First-principles data

r2SCAN meta-GGA run on tetragonal Ag5YCa4 (P4/mmm) finished: unscreened Drude ħω_p = 5.34 eV, lowest unscreened intraband plasma energy over electric-field directions = 4.87 eV, lowest-energy plasmon = 10.23 eV, plasmonic figure of merit −ε′/ε″ at 633 nm = 0.81, percentage of solar radiation absorbed by an opaque slab = 31 %, daylight transmittance of a 10 nm film = 52 %
r2SCAN meta-GGA run on monoclinic RhNi3Ge4 (Pm) finished: unscreened Drude ħω_p = 3.95 eV, lowest unscreened intraband plasma energy over electric-field directions = 2.85 eV, lowest-energy plasmon = 19.03 eV, percentage of solar radiation absorbed by an opaque slab = 46 %, daylight transmittance of a 10 nm film = 22 %, spectral width of the hyperbolic regime = 0.00 eV
r2SCAN meta-GGA run on rhombohedral Zn3Mg (R-3m) finished: unscreened Drude ħω_p = 6.14 eV, lowest unscreened intraband plasma energy over electric-field directions = 6.02 eV, lowest-energy plasmon = 11.97 eV, plasmonic figure of merit −ε′/ε″ at 633 nm = 0.78, percentage of solar radiation absorbed by an opaque slab = 23 %, daylight transmittance of a 10 nm film = 11 %
r2SCAN meta-GGA run on hexagonal Al5W (P6322) finished: unscreened Drude ħω_p = 4.04 eV, lowest unscreened intraband plasma energy over electric-field directions = 3.70 eV, lowest-energy plasmon = 18.49 eV, percentage of solar radiation absorbed by an opaque slab = 45 %, daylight transmittance of a 10 nm film = 13 %, spectral width of the hyperbolic regime = 0.00 eV
r2SCAN meta-GGA run on tetragonal Co2ZrHf (P4/mmm) finished: unscreened Drude ħω_p = 4.79 eV, lowest-energy plasmon = 14.55 eV, percentage of solar radiation absorbed by an opaque slab = 50 %, daylight transmittance of a 10 nm film = 27 %, spectral width of the hyperbolic regime = 0.00 eV, average imaginary part of the interband relative permittivity (800–2500 nm) = 17
r2SCAN meta-GGA run on orthorhombic Ir3Co2Ca2B4 (Fmmm) finished: unscreened Drude ħω_p = 3.27 eV, lowest unscreened intraband plasma energy over electric-field directions = 2.97 eV, lowest-energy plasmon = 17.03 eV, percentage of solar radiation absorbed by an opaque slab = 48 %, daylight transmittance of a 10 nm film = 28 %, spectral width of the hyperbolic regime = 0.00 eV
r2SCAN meta-GGA run on monoclinic Ga3NiSc2 (Cm) finished: unscreened Drude ħω_p = 3.36 eV, lowest unscreened intraband plasma energy over electric-field directions = 3.04 eV, lowest-energy plasmon = 14.58 eV, percentage of solar radiation absorbed by an opaque slab = 45 %, daylight transmittance of a 10 nm film = 27 %, spectral width of the hyperbolic regime = 0.00 eV
r2SCAN meta-GGA run on orthorhombic Al3Ru4Ge (Pmmm) finished: unscreened Drude ħω_p = 6.89 eV, lowest unscreened intraband plasma energy over electric-field directions = 6.58 eV, lowest-energy plasmon = 23.25 eV, percentage of solar radiation absorbed by an opaque slab = 38 %, daylight transmittance of a 10 nm film = 54 %, spectral width of the hyperbolic regime = 0.00 eV
r2SCAN meta-GGA run on orthorhombic In4Sr (Cmcm) finished: unscreened Drude ħω_p = 5.61 eV, lowest unscreened intraband plasma energy over electric-field directions = 4.79 eV, lowest-energy plasmon = 11.07 eV, plasmonic figure of merit −ε′/ε″ at 633 nm = 1.3, percentage of solar radiation absorbed by an opaque slab = 22 %, daylight transmittance of a 10 nm film = 24 %
r2SCAN meta-GGA run on rhombohedral TaZr4Hf3N8 (R-3m) finished: unscreened Drude ħω_p = 7.54 eV, lowest-energy plasmon = 3.54 eV, width of the transparency window above the plasmon = 0.00 eV, plasmonic figure of merit −ε′/ε″ at 633 nm = 6.3, percentage of solar radiation absorbed by an opaque slab = 10 %, daylight transmittance of a 10 nm film = 56 %
r2SCAN meta-GGA run on Ba2SmReO6 (Fm-3m) finished: unscreened Drude ħω_p = 1.76 eV, lowest-energy plasmon = 0.92 eV, width of the transparency window above the plasmon = 0.26 eV, percentage of solar radiation absorbed by an opaque slab = 77 %, daylight transmittance of a 10 nm film = 97 %, average imaginary part of the interband relative permittivity (800–2500 nm) = 2.9
r2SCAN meta-GGA run on tetragonal In4Zn (I4/m) finished: unscreened Drude ħω_p = 10.42 eV, lowest unscreened intraband plasma energy over electric-field directions = 10.14 eV, lowest-energy plasmon = 11.14 eV, plasmonic figure of merit −ε′/ε″ at 633 nm = 3.1, percentage of solar radiation absorbed by an opaque slab = 9 %, daylight transmittance of a 10 nm film = 14 %
r2SCAN meta-GGA run on tetragonal AuPt2La4 (I41/amd) finished: unscreened Drude ħω_p = 1.95 eV, lowest unscreened intraband plasma energy over electric-field directions = 1.60 eV, lowest-energy plasmon = 11.48 eV, plasmonic figure of merit −ε′/ε″ at 633 nm = 0.73, percentage of solar radiation absorbed by an opaque slab = 40 %, daylight transmittance of a 10 nm film = 40 %
r2SCAN meta-GGA run on tetragonal Ru5V4Si (P4/mmm) finished: unscreened Drude ħω_p = 4.25 eV, lowest unscreened intraband plasma energy over electric-field directions = 2.53 eV, lowest-energy plasmon = 16.92 eV, percentage of solar radiation absorbed by an opaque slab = 39 %, daylight transmittance of a 10 nm film = 12 %, spectral width of the hyperbolic regime = 0.00 eV
r2SCAN meta-GGA run on orthorhombic Ir3RuTi4 (Fmmm) finished: unscreened Drude ħω_p = 5.51 eV, lowest unscreened intraband plasma energy over electric-field directions = 4.57 eV, lowest-energy plasmon = 11.74 eV, percentage of solar radiation absorbed by an opaque slab = 43 %, daylight transmittance of a 10 nm film = 14 %, spectral width of the hyperbolic regime = 0.00 eV
r2SCAN meta-GGA run on hexagonal Al3AgLa2 (P63/mmc) finished: unscreened Drude ħω_p = 3.44 eV, lowest unscreened intraband plasma energy over electric-field directions = 3.18 eV, lowest-energy plasmon = 12.50 eV, plasmonic figure of merit −ε′/ε″ at 633 nm = 0.11, percentage of solar radiation absorbed by an opaque slab = 38 %, daylight transmittance of a 10 nm film = 17 %